Task: estimate the PBEsol+SOC result for Mn3CdGe2 [P6/mmm].
Answer: density of states within about 0.4 eV of the Fermi energy 0.652 states/eV per atom, largest local magnetic moment (spin contribution) 2.627 Bohr magnetons and maximum on-site orbital magnetic moment (absolute value) 0.015 Bohr magnetons